Calculated properties

wurtzite GaN (#186), Ca_Ga-Mn_Ga pair, M_tot = 3 μ_B at q = 0, M_tot = 4 μ_B at q = -1 by DD-r2SCAN (remark: such values missed their lab check) -> Franck–Condon shift dFC in charge state 0, from the geometry of charge state -1 0.60 eV, dimensionless Huang–Rhys coupling constant S for the defect relaxing in charge state 0 from its charge -1 geometry 10, effective vibrational quantum ħΩ at charge 0 along the generalized coordinate Q between charge states 0 and -1 53 meV, Franck–Condon shift dFC in charge state -1, from the geometry of charge state 0 0.71 eV, dimensionless Huang–Rhys coupling constant S for the defect relaxing in charge state -1 from its charge 0 geometry 12, effective vibrational quantum ħΩ at charge -1 along the generalized coordinate Q between charge states 0 and -1 53 meV